Calculated properties

With r²SCAN+rVV10, we obtain for a (221)-oriented orthorhombic Sr6Bi3O surface (space group Cmc21) an E_surf of 0.48 J m-2.

Calculations on orthorhombic Os2Ge3 (space group Pbcn) with hybrid DFT (HSE06) yield a theoretical band gap Eg of 1.28 eV.

With HSEsol, of the electrons alone, at long wavelengths, we obtain for Ag2Al2Te3Se (space group C2) a birefringence of 0.035 and a real part of the refractive index of 2.649.

Calculations on monoclinic ordered In0.25Al0.75N (space group Cm) with r²SCANh yield an optical permittivity ε_opt of 4.63, a lowest Γ-point optical vibrational wavenumber of 141 1/cm and a wavenumber of the highest vibrational mode at the Brillouin zone center with TO–LO splitting of 864 1/cm.

With DFT (r2SCAN), we obtain for SrAl3 (space group P63/mmc) an RMS Fermi velocity vF,rms of 5.60 10⁵ m/s.

In experiments on CaCrO4 (I41/amd), the density is 3.14 g/cm³ (chromatite). Calculations on CaCrO4 (space group I41/amd) with HSE06+D3 yield a theoretical Eg (direct) of 3.82 eV, a density of 3.24 g cm⁻³ and an energy relative to competing phases of -80 meV per atom.

With r²SCAN's bands fitted to HSE06's (with spin-orbit coupling), we obtain for MgCd2ZnO4 (space group Imma) a band-gap energy of the bands employed, from HSE06 with spin-orbit coupling (SOC) of 1.92 eV.

Calculations on the (111) surface of N (space group P42/mnm) with r²SCAN+rVV10 yield an E_surf of 0.05 J m-2.

With r²SCAN+rVV10, we obtain for a (101)-oriented tetragonal AgPd3S4 surface (space group P42/m) an E_surf of 1.00 J m-2.

With DFT (r2SCAN), we obtain for orthorhombic SrAgGe2 (space group Pnma) a mean atomic volume of 23.1 Å³/atom.

With r²SCAN, from the optical spectrum, we obtain for Ti2ZnN (space group Cmcm) a free-carrier plasma frequency ωp of 3.08 eV.

Calculations on monoclinic ordered Sc0.125Al0.875N (space group Cm) with DFT (r2SCAN) yield an electronic dielectric permittivity εel (r2SCAN meta-GGA) of 4.52.